Calculated properties

The (1 1 0) facet of Co5Ga4Mg (space group P4/mmm) (slab thickness = 8.1 Å) was studied in HISS (remark: doubtful: it includes the strain energy of another functional's geometry), where its surface energy equals -0.56 J/m2. Within HSE06, the (0 1 0) facet of Ga2NP (space group Cm) (slab thickness = 8.8 Å) is found to have a surface energy of 0.58 J/m2. The (0 1 0) facet of MoTa5 (space group Cmmm) (slab thickness = 6.9 Å) was studied in r²SCAN+rVV10+SOC, where its surface energy equals 3.01 J/m2. The (100) surface of YSc4N5 (space group I4/m) (3.6 Å film) was studied in r2SCAN, where its surface energy equals 1.69 J/m2. Within PBEsol, the (111) surface of Mn (space group Pm-3n) (4.1 Å film) (remark: doubtful) is found to have a surface energy of 3.22 J/m2. The (0 1 0) facet of CuMoO4-III (slab thickness = 14.5 Å) was studied in PET-OMat-S (machine-learned potential) (remark: not the ground state), where its surface energy equals 0.68 J/m2. Within r2SCAN, the (1 0 0) facet of GeHgK2Se4 (space group I-42m) (slab thickness = 11.9 Å) is found to have a surface energy of 0.23 J/m2. The (1 1 0) facet of Ir3Pt (space group P4/mmm) (slab thickness = 9.6 Å) was studied in PBEsol, where its surface energy equals 3.02 J/m2. The (11-20) facet of AlC2Nb4P (space group P-6m2) (slab thickness = 4.8 Å) was studied in HSE06 (remark: doubtful: it includes the strain energy of another functional's geometry), where its surface energy equals 2.63 J/m2. The (1 0 0) facet of Al4Ga2La (space group Cmmm) (slab thickness = 10.6 Å) was studied in PET-OMAD-S (machine-learned potential), where its surface energy equals 0.80 J/m2. Within PBEsol, the (1 0 0) facet of CrRu2 (space group C2/m) (slab thickness = 18.5 Å) is found to have a surface energy of 3.08 J/m2. The (11-20) facet of Au3In3PdSn3 (space group P3m1) (slab thickness = 8.9 Å) was studied in HISS (remark: doubtful: it includes the strain energy of another functional's geometry), where its surface energy equals 0.77 J/m2. The (1 0 0) facet of IrNb8 (space group I4/mmm) (slab thickness = 9.7 Å) was studied in HSE06 (remark: doubtful: it includes the strain energy of another functional's geometry), where its surface energy equals 2.96 J/m2. Within HSE06, the (1 1 0) facet of AlMo4Nb5 (space group P4/mmm) (slab thickness = 4.6 Å) (remark: doubtful: it includes the strain energy of another functional's geometry) is found to have a surface energy of 2.64 J/m2. Within r²SCAN+rVV10, the (0 1 0) facet of Br10CoY6 (space group P-1) (slab thickness = 8.0 Å) (remark: doubtful: it includes the strain energy of another functional's geometry) is found to have a surface energy of 0.18 J/m2. Within PET-OMAD-S (machine-learned potential), the (1 1 0) facet of Mg4Sr (space group I4/m) (slab thickness = 10.2 Å) is found to have a surface energy of 0.62 J/m2.